Simulation summary

Calculations on La₃S₄Y (Cmmm, orthorhombic) with GGA-PBEsol yield a bulk modulus of 93 GPa.

With SevenNet-0 (machine-learned potential), we obtain for Nb₂Pt (I4/mcm, tetragonal) a bulk modulus of 212 GPa.

With PET-OMAD-S (machine-learned potential), we obtain for Cu₄S₃TeTi (Cm, monoclinic) a bulk modulus of 78 GPa.

With HSE03, we obtain for Zr3InC (Pm-3m) a bulk modulus of 143 GPa.